ordered In₁.₅Ga₀.₅O₃ (#146), substitutional Al on the Ga site, 1 in 4; GGA-PBE; energy of substitution -2.73 eV
Zn₂BVAs₄ (#82), substitutional Ge on the B site, 1 in 4; DFT-LDA (remark: doubtful: it includes the strain energy of another functional's geometry); energy of substitution -0.61 eV
Be3CdO4 (Pm), Ag substituting for Cd, 1 in 4; GGA-PBEsol; energy of substitution 2.08 eV
germanium selenide, substitutional C on the Ge site in a sheet, under +0.75% of biaxial strain in its plane, 1 in 16; GGA-PBE (remark: doubtful: it includes the strain energy of another functional's geometry); energy of substitution 3.58 eV
ordered Si₁.₅Ge₀.₅C (#25), substitutional In on the Si site (site 2 of 4), 1 in 12; TPSS (remark: doubtful: it includes the strain energy of another functional's geometry); energy of substitution 0.04 eV
ordered Hf₀.₅Zr₀.₅GeO₄ (#82), substitutional Ga on the Ge site (site 2 of 2), 1 in 4; PET-OMat-S (machine-learned potential); energy of substitution 1.43 eV
IrSi (P213), Pd substituting for Ir, 1 in 16; GGA-PBEsol (remark: doubtful); energy of substitution 0.01 eV
ordered Sn₀.₂₅Ge₀.₃₇₅Si₀.₃₇₅ (#156), substitutional In on the Ge site (site 3 of 3), 1 in 12; PET-OMat-S (machine-learned potential); energy of substitution 0.76 eV
Ga6P5As (R3), Pb substituting for Ga (site 3 of 4), 1 in 12; r²SCAN (remark: doubtful: it includes the strain energy of another functional's geometry); energy of substitution 2.23 eV
Al8As7Sb (C2), Zn substituting for Al (site 2 of 4), 1 in 16; GGA-PBEsol; energy of substitution 1.07 eV
ordered Ge₀.₅Si₀.₅O₂ (#109), substitutional In on the Ge site, 1 in 6; MACE-MPA-0+D3(BJ) (machine-learned potential); energy of substitution 2.87 eV
RbCsSCl₆ (#216), substitutional Se on the S site, 1 in 4; PBE+D3(BJ) (remark: doubtful: it includes the strain energy of another functional's geometry); energy of substitution -1.01 eV
ordered Zr₀.₅Ti₀.₅SeTe (#6), substitutional As on the Se site (next to 2 Ti and 1 Zr), 1 in 8; rev-vdW-DF2 (remark: doubtful: it includes the strain energy of another functional's geometry); energy of substitution 1.33 eV
In₂BiSbTe₆ (#8), substitutional Cd on the In site (site 2 of 2), 1 in 6; PBE+D3(BJ); energy of substitution 0.23 eV
Mg2AgCuAs2 (P-4m2), P substituting for As, 1 in 8; PET-OMat-S (machine-learned potential); energy of substitution -0.04 eV
ordered Hf₀.₇₅Zr₀.₂₅N (#123), substitutional Mo on the Zr site, 1 in 4; PET-MAD-S 1.6 (machine-learned potential); energy of substitution 3.23 eV
Sn₂CGe (#115), substitutional Sb on the Ge site, 1 in 8; PET-OMat-S (machine-learned potential); energy of substitution 0.47 eV
C15 Ni₂Sc, substitutional Al on the Ni site, 1 in 16; GGA-PBEsol; energy of substitution -0.36 eV
β-titanium trichloride, substitutional Zr on the Ti site, 1 in 6; rev-vdW-DF2; energy of substitution -0.60 eV
Ge3Sc2Se3Te3 (P-1), As substituting for Se (6-fold site), 1 in 9; MACE-MPA-0 (machine-learned potential); energy of substitution 0.65 eV
B33 NiZr (#63), substitutional W on the Zr site, 1 in 12; optB88-vdW (remark: doubtful: it includes the strain energy of another functional's geometry); energy of substitution 1.78 eV
ordered Al₀.₂₅In₀.₇₅P (#215), substitutional Ge on the Al site, 1 in 4; GGA-PBEsol; energy of substitution 1.90 eV
In₃ScO₆ (#146), substitutional La on the In site (site 1 of 3), 1 in 9; MACE-MPA-0 (machine-learned potential); energy of substitution -4.20 eV
Si₄GeC₃ (#215), substitutional N on the Ge site, 1 in 4; r2SCAN+rVV10 (remark: doubtful: it includes the strain energy of another functional's geometry); energy of substitution -4.87 eV
Cd₃SSeTe (#156), substitutional As on the S site (site 2 of 2), 1 in 6; MACE-MPA-0 (machine-learned potential); energy of substitution 1.14 eV
beta-silicon nitride, substitutional Ga on the Si site, 1 in 12; DFT-LDA; energy of substitution 3.63 eV
ordered WS₁.₇₅Se₀.₂₅ (#156), substitutional As on the Se site, 1 in 4; DFT-LDA (remark: doubtful: it includes the strain energy of another functional's geometry); energy of substitution 1.61 eV
Ba₂OI₂ (#72), substitutional P on the O site, 1 in 10; DFT-LDA; energy of substitution 6.50 eV
BaSrSi4 (P-3m1), Bi substituting for Si (site 1 of 2), 1 in 16; r²SCAN; energy of substitution 0.76 eV
Al₂Ga₄As₅Sb (#6), substitutional Bi on the Sb site, 1 in 4; PET-MAD-S 1.6 (machine-learned potential); energy of substitution 0.69 eV
MoZrS₄ (#187), substitutional I on the S site (next to 3 Zr), under -1.6% of biaxial strain in the (0001) plane, 1 in 16; MACE-MPA-0 (machine-learned potential) (remark: doubtful: it includes the strain energy of another functional's geometry); energy of substitution 0.13 eV
ilmenite-type MgSnO3 (R-3), Na substituting for Mg, 1 in 8; GGA-PBEsol; energy of substitution 4.66 eV